Calculated properties

compound & symmetry & functional & remark & E$_f$ [eV/atom] \\
\hline
BaYIn2 & P4/mmm & r2SCAN & - & -0.59 \\
Rb$_2$TeBrCl$_5$ & Cm & PBEsol & - & -1.32 \\
V$_3$Zn & P4/mmm & LDA & - & -0.01 \\
Na$_2$PbGeSe$_4$ & Cm & rev-vdW-DF2 & doubtful: it includes the strain energy of another functional's geometry & -0.69 \\
PdMg$_5$ & P$\bar{6}$2m & r2SCAN+D3(BJ)-ATM & - & -0.23 \\
GeSn$_8$C & R3m & HSE06 & - & 0.42 \\
RbCaCO$_3$F & P$\bar{6}$m2 & r2SCAN & - & -2.62 \\
LaRu2Si2B & P4/mmm & PET-OMat-S (machine-learned potential) & - & -0.65 \\
InGa2BSb4 & Pm & HSE06 & - & 0.06 \\
Sc2InGa3N6 & Pm & HSE06 & - & -0.63 \\
AuCrO$_2$ & R$\bar{3}$m & RPA@r2SCAN & not the ground state & -1.48 \\
Pt$_3$Se$_8$ & R$\bar{3}$ & r2SCAN & - & -0.22 \\
Au$_3$Pd$_2$ & I4/mmm & PBEsol & - & -0.08 \\
PtAgCu$_3$ & R3m & HSE06 & - & -0.03 \\
chalcopyrite ZnSiN$_2$ & - & r2SCAN & - & -1.00 \\
Ga$_4$NAs$_2$Sb & I$\bar{4}$2m & r2SCAN & - & -0.30 \\
MgYAlPb$_2$ & P3m1 & WC & - & -0.20 \\
Tl$_4$AgBr$_3$I$_2$ & C2/m & rev-vdW-DF2 & - & -0.86 \\
AgHSe & Aem2 & PET-OMat-S+D3(BJ) (machine-learned potential) & - & 0.01 \\
LaCoP & I41md & LDA & - & -1.09 \\
CoAlSi & P21/m & HSE06 & - & -0.29 \\
KAgH2F4 & I422 & RPA@r2SCAN & - & -1.84 \\
Sr$_2$TiZrO$_6$ & C2/m & SOGGA & - & -3.27 \\
MoSi2-type Ti$_2$Pd & - & r2SCAN & - & -0.47 \\
Ba$_2$CuPdSn$_6$ & Amm2 & PET-MAD-S 1.6 (machine-learned potential) & - & -0.56 \\
Sc3Br2ClI6 & Cm & r2SCAN+D3(BJ) & - & -1.67 \\
GeSi$_3$C$_3$Sn & R3m & PBEsol & - & 0.36 \\
Sc3BiAs4O16 & P2 & r2SCAN & - & -2.14 \\
stannite-type CuMn$_2$InSe$_4$ & I$\bar{4}$2m & PBEsol & - & -0.35 \\
In$_2$Al$_3$P$_4$Sb & R3m & r2SCAN & - & -0.45 \\
VSiO$_2$ & R$\bar{3}$m & RPA@r2SCAN & - & -1.78 \\
Cu$_2$HgBr$_2$I$_2$ & P1 & WC & doubtful: it includes the strain energy of another functional's geometry & -0.40 \\